{"compound": "Sc2NiIn", "space_group": "P4/mmm, tetragonal", "method": "LDA", "remark": "without LO-TO splitting", "highest-frequency Γ mode without LO–TO splitting [cm⁻¹]": 261}
{"compound": "ZrNb2TaS8", "space_group": "P3m1, trigonal", "method": "rVV10", "remark": "without LO-TO splitting", "highest-frequency Γ mode without LO–TO splitting [cm⁻¹]": 376}